Simulation summary

| compound | space group | system | functional | ionisation energy [eV] |
|---|---|---|---|---|
| ZrV2O6H2 | P-3m1, #164 | 2D sheet, thickness of 2 layers | PBEsol | 7.82 |